PBEsol gives Mo1 Pb2 Ti3 [Cmmm] a lowest optical phonon at the zone centre (negative if imaginary) of 79.00 cm⁻¹.
r2SCAN predicts that Zr2CrMnCo2 [Cmcm] (remark: doubtful: it relaxed to a cell whose proportions differ from the given one's by over 8%) has a lowest optical phonon at the zone centre (negative if imaginary) of 73.20 cm⁻¹.
PBEsol gives Ba1 Cu1 F1 Te1 [P4/nmm] a lowest optical phonon at the zone centre (negative if imaginary) of -34.03 cm⁻¹.
PBEsol predicts that Cu1 Pd1 Rh6 [C2/m] has a lowest optical phonon at the zone centre (negative if imaginary) of 120.5 cm⁻¹.
CHGNet 0.3.0 (machine-learned potential) predicts that Ba3NiNb2O9 [P-3m1] has a lowest optical phonon at the zone centre (negative if imaginary) of 74.65 cm⁻¹.
PBEsol predicts that Ca3 Cu1 N2 O1 [P4/mmm] has a lowest optical phonon at the zone centre (negative if imaginary) of 134.4 cm⁻¹.
PET-OMat-S (machine-learned potential) predicts that Nb3 Ni1 V5 [Imm2] has a lowest optical phonon at the zone centre (negative if imaginary) of 111.0 cm⁻¹.
PBEsol predicts that Bi1 In1 Ni3 Pd1 [P-6m2] has a lowest optical phonon at the zone centre (negative if imaginary) of -37.73 cm⁻¹.
HSE06 predicts that In1 La6 Se8 [Fm-3m] has a lowest optical phonon at the zone centre (negative if imaginary) of 52.00 cm⁻¹.
HSE06 gives Ru3 Ta8 Zn1 [P4/mmm] a lowest optical phonon at the zone centre (negative if imaginary) of 48.28 cm⁻¹.
MACE-MPA-0 (machine-learned potential) gives Au2 In1 O4 [I41/a] a lowest optical phonon at the zone centre (negative if imaginary) of 55.80 cm⁻¹.
PET-OMat-S+D3(BJ) (machine-learned potential) predicts that C20H18F2N2O4 [P-1] (at 0.5 GPa) (remark: doubtful) has a lowest optical phonon at the zone centre (negative if imaginary) of 48.13 cm⁻¹.
r2SCAN predicts that Mn1 U2 [P6/mmm] (remark: doubtful) has a lowest optical phonon at the zone centre (negative if imaginary) of 125.9 cm⁻¹.
PBEsol gives Ba2 Co1 O6 Os1 [Fm-3m] (remark: not the ground state) a lowest optical phonon at the zone centre (negative if imaginary) of 121.4 cm⁻¹.
PBEsol predicts that Co3 Si5 Ta1 [I-4m2] has a lowest optical phonon at the zone centre (negative if imaginary) of 117.7 cm⁻¹.
PET-OMat-S (machine-learned potential) predicts that As1 Ni5 Ti1 [P4/mmm] has a lowest optical phonon at the zone centre (negative if imaginary) of 147.2 cm⁻¹.